Compound; Space group; System; Functional; Remark; Result
YScAlN3; P3m1; V_Sc^{×} (site 1 of 2), 48 atoms/cell; HSE06; doubtful: the k-mesh, or the interpolation on it, may be too coarse; theoretical energy gap between occupied and unoccupied states 0.173 eV
ZrCu4Zn; F-43m; Cu_Zr^{×}, 24 atoms/cell; optPBE-vdW; -; DOS within ~0.4 eV of E_F 0.476 states/eV per atom
La2Zr2GeO9; C2/m; -; LAK; -; "theoretical max. energy gap near E_F 4.521 eV; theoretical energy gap between occupied and unoccupied states 4.521 eV"
IrSn4; P4/nbm; -; HSEsol; -; DOS within ~0.2 eV of E_F 0.272 states/eV per atom
RbNaHg2Br6 (11-20) surface; R-3; d_slab = 10.7 Å; PBEsol+D3(BJ); -; theoretical direct gap E_g,dir 2.579 eV
Ca2AuZn4Si3; P-4m2; -; r²SCAN; -; DOS within ~0.4 eV of E_F 0.240 states/eV per atom
InAl2Ga2P3As2; Cm; -; PBEsol; -; "harmonic mean of the directional hole effective masses 0.209 m_0; enthalpy of mixing ΔH_mix from the Imm2 end members InAl4P3As2 and InGa4P3As2 2.773 meV/atom"
K2LiSb; Cmcm; Na_Li, sublattice concentration 1/8; r²SCAN; -; ΔE_sub 0.44 eV
ScIn3AlN5 (100) surface; Imm2; d_slab = 6.9 Å; HSE03; -; electron affinity (EA) 4.08 eV
Ba2SrMg; P4mm; (110) surface, 12.0 Å film; HSE06; doubtful; DOS within ~0.2 eV of E_F 1.203 states/eV per atom
AuAgIn (110) surface; I4mm; d_slab = 4.5 Å; PBEsol; -; surface energy γ 0.76 J/m2
Fe7CoB4; Amm2; Co_B^{×}, 36-atom supercell, referenced to the pure elements; r²SCAN+rVV10; -; E_f 2.13 eV
LiScTiRuO6; P21; -; r²SCAN; -; "mass density 4.851 g cm⁻³; avg. NN distance r_NN 1.943 angstrom; lattice parameter a 5.094 angstrom; lattice parameter b 5.296 angstrom; lattice constant c 7.534 angstrom; β angle of the conventional unit cell 90.37 deg"
Zr2VCo3; P63/mmc; -; HSE06; -; DOS within ~0.4 eV of E_F 0.640 states/eV per atom
Zr3IrRh2Zn3 (10-10) surface; P-62m; d_slab = 6.3 Å; HSE06; -; DOS within ~0.2 eV of E_F 0.405 states/eV per atom
TiMo3; Cmmm; (010) surface, 11.2 Å film; TASK; -; DOS within ~0.2 eV of E_F 0.904 states/eV per atom
RhNiAl; Fmmm; -; r²SCAN; -; "lattice parameter a 5.283 angstrom; lattice parameter b 7.744 angstrom; lattice constant c 8.777 angstrom; mass density 6.976 g cm⁻³; avg. NN distance r_NN 2.428 angstrom; Ni–neighbour distance averaged over the 10 closest atoms 2.744 angstrom"
V2IrCoSi2; Pm; v_V^{×} (site 1 of 8), 48 atoms/cell; r²SCAN; -; "mean outward relaxation of the nearest neighbours around the defect 0.014 angstrom; largest displacement of a host atom 0.091 angstrom"
Ti2Nb2GaC3; P63/mmc; -; r²SCAN; -; E_f -0.83 eV atom⁻¹
InGeI3; Cmcm; V_I^{×} (site 2 of 2), 30 atoms/cell; B3PW91; doubtful; net spin magnetisation per cell 1 Bohr magnetons
PtNi8; I4/mmm; -; MEAM (force field); without LO-TO splitting; maximum zone-center phonon frequency (no LO-TO splitting) 274 cm⁻¹
WGeSi; P4mm; Al_Si (next to 1 Ge, 4 Si and 5 W), sublattice concentration 1/16; r²SCAN+D3(BJ)-ATM; -; ΔE_sub 0.00 eV
SbTeCl; P3m1; -; PET-OMAD-S+D3(BJ) (machine-learned potential); -; volume per atom 28.6 Å³/atom
Ti2HgBr4; C2/m; V_Br^{×} (site 2 of 2), 28-atom supercell, referenced to the pure elements; AM05; doubtful: it includes the strain energy of another functional's geometry; E_f 3.72 eV
Ir5RhSn8; P1; -; PBEsol; -; theoretical E_g 0.00 eV
LuTlS2; R-3m; In_Tl, sublattice concentration 1/7; PET-OMat-S (machine-learned potential); -; ΔE_sub 0.33 eV
δ′-Ti2N; -; Ta_Ti, sublattice concentration 1/20; PET-OMat-S (machine-learned potential); -; ΔE_sub 0.75 eV
PdAu2Sn3; R-3c; -; optB86b-vdW; doubtful: it includes the strain energy of another functional's geometry; E_f -0.29 eV atom⁻¹
MnRhP; Pnma; -; PET-OMat-S (machine-learned potential); -; E_f -0.61 eV atom⁻¹
Ta4NbV3C4; P3m1; C_i^{×}, 48-atom supercell, referenced to the pure elements; PBEsol; -; E_f -0.82 eV
Cd3Hg2S3Se2 (100) surface; C2; d_slab = 18.8 Å; r²SCAN+rVV10; -; electron affinity (EA) 5.24 eV
L12 FePd3; -; Pb_Fe, sublattice concentration 1/8; PBEsol; doubtful; net spin magnetisation per cell 29.63 Bohr magnetons